formula & symmetry & system & lab value & functional & remark & E_surf [J/m2] \\
\hline
Pt2GaSb & Pmn21, #31 & (100)-oriented surface, 5.7 Å thin film & - & PET-OMat-S (machine-learned potential) & - & 0.87 \\
PtNiSi2 & Pmc21, #26 & (010)-oriented surface, 5.8 Å thin film & - & PBEsol & - & 2.29 \\
ZnSb2O6 & P42/mnm, #136 & (100)-oriented surface, 9.4 Å thin film & - & PET-OMAD-S (machine-learned potential) & - & 1.16 \\
Fe & Fm-3m, #225 & (001)-oriented surface, 8.5 Å thin film & Fe (phase not stated): mean surface energy = 2.08 J/m² (at the melting point) & EAM (force field) & - & 1.57 \\
Cd2HgSeTe2 & P3m1, #156 & (11-20)-oriented surface, 6.8 Å thin film & - & PET-MAD-S 1.6 (machine-learned potential) & - & 0.28 \\
Pt2Al3 & P-3m1, #164 & (10-10)-oriented surface, 7.3 Å thin film & - & r²SCAN+D3(BJ)-ATM & - & 2.24 \\
HfPtGe2 & Pmn21, #31 & (100)-oriented surface, 7.6 Å thin film & - & AM05 & doubtful: it includes the strain energy of another functional's geometry & 1.59 \\
InGa2P3 & Cmc21, #36 & (110)-oriented surface, 3.9 Å thin film & - & PET-OMAD-S (machine-learned potential) & - & 0.62 \\
Pt3Hg & Pm-3m, #221 & (111)-oriented surface, 6.9 Å thin film & - & PET-MAD-S 1.6 (machine-learned potential) & - & 1.21 \\
Ga2AlPSb2 & P3m1, #156 & (11-20)-oriented surface, 4.2 Å thin film & - & RPBE & doubtful: it includes the strain energy of another functional's geometry & 0.27 \\
NbC & P63/mmc, #194 & (10-10)-oriented surface, 10.7 Å thin film & NbC (Fm-3m): mean surface energy = 2.35 J/m² & PBEsol & - & 2.89 \\
Ti2SiGe3 & C2, #5 & (100)-oriented surface, 6.5 Å thin film & - & PBEsol & doubtful: it includes the strain energy of another functional's geometry & 1.69 \\